Computed values

Crystal & Symmetry & Case & Functional & Remark & top zone-centre optical mode [cm⁻¹] \\
\hline
MgAg2Al2 & C2/m & +3.6% biaxial strain in the (001) plane, other dimensions held & PET-MAD-S 1.6 (machine-learned potential) & without LO-TO splitting & 288 \\
cubic Nb$_3$Rh & Pm$\bar{3}$n & -0.5% uniaxial strain along [110] & r2SCAN & without LO-TO splitting & 300 \\
wurtzite BeS & P63mc & at 1.5 GPa & PBEsol & without LO-TO splitting & 622 \\
orthorhombic Ba$_4$BiSbO$_8$ & Cmmm & - & SevenNet-0+D3(BJ) (machine-learned potential) & without LO-TO splitting & 673 \\